Calculated properties

[PBEsol on r2SCAN geometries] sandwich of non-crystalline Al₂O₃ between tungsten (110) slabs enriched in oxygen by 6.2 atoms per nm², N on O's site (1.2 Å outside the electrode's outer plane; nearest its centre are N at 0.0 Å, Al at 1.8 Å and W at 2.0 Å) in a stack (remark: atoms' shifts narrowly missed their lab check; one small model of the interface; the stack has a lower, rebuilt form): defect-induced initial-state ΔE_B(Al 2p) for one atom at a distance of 2.9 Å from the defect center = -0.08 eV, average initial-state O 1s BE shift due to the defect for 2 atoms 3.0 Å from its center = -0.15 eV, defect-induced initial-state ΔE_B(W 4f) for one atom at a distance of 3.3 Å from the defect center = 0.02 eV, defect-induced initial-state ΔE_B(O 1s) for one atom at a distance of 3.4 Å from the defect center = -0.08 eV, average initial-state W 4f BE shift due to the defect for 2 atoms 3.5 Å from its center = 0.00 eV, defect-induced initial-state ΔE_B(W 4f) for one atom at a distance of 3.7 Å from the defect center = -0.02 eV
[PBEsol on HSE06 geometries] Al₂O₃ on indium-terminated (001) InP, P on In's site (charge 0; 0.4 Å into the InP from the interface; nearest its centre are P at 0.0 Å, O at 1.5 Å and O at 1.7 Å) in a stack (remark: atoms' shifts narrowly missed their lab check; one small model of the interface; this charge may be bound only by the small cell): defect-induced initial-state ΔE_B(Al 2p) for one atom at a distance of 3.8 Å from the defect center = -0.32 eV, defect-induced initial-state ΔE_B(In 3d) for one atom at a distance of 3.9 Å from the defect center = -0.02 eV, defect-induced initial-state ΔE_B(O 1s) for one atom at a distance of 3.9 Å from the defect center = -0.06 eV, defect-induced initial-state ΔE_B(In 3d) for one atom at a distance of 4.1 Å from the defect center = -0.04 eV
[PBEsol on HSE06 geometries] a-Al₂O₃/a-In₃GaZn₂O₈ stack, O vacancy (charge 0; 0.6 Å into the amorphous In3GaZn2O8 from the interface; nearest its centre are Al at 1.6 Å, In at 1.8 Å and Ga at 2.4 Å) in a stack (remark: atoms' shifts narrowly missed their lab check; one small model of the interface): defect-induced initial-state ΔE_B(Al 2p) for one atom at a distance of 1.6 Å from the defect center = 0.66 eV, defect-induced initial-state ΔE_B(In 3d) for one atom at a distance of 1.8 Å from the defect center = 0.06 eV, defect-induced initial-state ΔE_B(Ga 2p) for one atom at a distance of 2.4 Å from the defect center = 0.29 eV, defect-induced chemical shift of the oxygen 1s binding energy (initial state, one atom, 3rd highest value among 3 environments at 2.6 Å from the defect centre) = 0.10 eV, change in O 1s binding energy on introducing the defect (initial-state model, single-atom value, 2nd highest among 3 kinds of site 2.6 Å from the defect centre) = 0.20 eV, initial-state O 1s core-electron binding energy shift (ΔCEBE) induced by the defect on one atom lying 2.6 Å from its centre, the highest in value of 3 classes at that radius = 0.37 eV